compound, space group, theory, electron effective mass [m_e]
Ca2ZnO3 (calcium zinc oxide), P-3m1, v2-sregTM, 0.38